VMoSi4 (Cmme); rSCAN (remark: doubtful: it includes the strain energy of another functional's geometry); formation energy -0.42 eV per atom
(10-10) hexagonal titanium cobalt silicide Ti2Co3Si surface (P63/mmc), 12.4 Å thick film; DFT (r2SCAN); mean distance to the nearest neighbour 2.402 Å; distance between the film's outermost nuclei 11.20 Å; shortest distance between two atoms 2.268 Å
hexagonal La3Pd2CuAl3 intermetallic (P-62m), (10-10) surface plane, 6.3 Å thick film; DFT (r2SCAN); surface energy 1.12 J/m²
ScAgCuIn (F-43m); DFT (PBEsol); elastic constant C44 66.52 GPa; Poisson's ratio (Hill average) 0.345
Co3BSn (Pm-3m), neutral B vacancy, 35-atom cell, from the pure elements; DFT (PBEsol) (remark: doubtful: the cells may be in different spin or electronic states, so their differences needn't come from the stated change); formation energy 0.55 eV
tetragonal zirconium nickel silicide ZrNi2Si2 (I4/mmm), zirconium-site chromium (Cr_Zr), sublattice concentration 1/5; DFT (r2SCAN); lattice constant a 3.726 Å; lattice constant c 9.691 Å; mean distance from the doped site to its 16 nearest neighbours 2.962 Å; change in volume per atom -0.756 %
Mg3Ga2Al intermetallic, slab model of the (010) surface, ~7 Å thick ({001} of the parent tetragonal lattice); DFT-LDA; density of states within about 0.2 eV of the Fermi level 0.420 states/eV per atom
Ir3Co4 (R-3m); SevenNet-l3i5 (machine-learned potential); shear modulus (Hill average) 125.9 GPa; Young's modulus (Hill average) 328.8 GPa; elastic constant C11 567.7 GPa; elastic constant C12 268.5 GPa; elastic constant C13 125.4 GPa; elastic constant C33 432.5 GPa
(11-20) rhombohedral CrNbCN surface (R3m), 6.1 Å thick film; HSE12s (remark: doubtful: the run may have ended in a false, metastable or unconverged electronic or spin state); net magnetic moment 0.29 μB per atom
(110) tetragonal tungsten vanadium oxide WVO4 surface (I41md), 7.1 Å thick film; DFT (r2SCAN); work function 5.18 eV
B8 AlP, aluminum-site niobium (Nb_Al), sublattice concentration 1/24; rev-vdW-DF2; density of states within about 0.4 eV of the Fermi level 0.223 states/eV per atom
hexagonal HfAuIn intermetallic (P-6m2); BEEF-vdW (remark: doubtful: it includes the strain energy of another functional's geometry); formation energy -0.19 eV per atom
(11-20) rhombohedral lithium niobium oxide LiNbO2 surface (R3m), 7.2 Å thick film; DFT (PBEsol); electron affinity 2.88 eV
EuCuOSe (P4/nmm), Ce substituting for Eu, 1 in 8; hybrid DFT (HSE06); net spin moment of the cell 43 μB; largest spin moment on one atom 6.012 μB
Zr3Ti2Zn (P4/mmm), (110) surface, 4.3 Å film; DFT (r2SCAN); mean distance to the nearest neighbour 2.779 Å; distance between the film's outermost nuclei 2.168 Å; shortest distance between two atoms 2.752 Å
tetragonal MoRh3Al2 intermetallic (P4/mmm), (110) surface plane, 8.1 Å thick film; r²SCAN+rVV10; surface energy 2.66 J/m²